DFT results

compound	space group	system	functional	heat of solution of germanium on the silicon sublattice [eV]	ΔH_sol(Ge on Si site) at saturation [eV]	misfit volume of substitutional germanium on the silicon sublattice [Å3]	Ge_Si–vacancy binding energy [eV]
MnP-type IrSi	Pnma	dilute Ge solute	DFT-r2SCAN	-0.25	0.02	2.2	0.19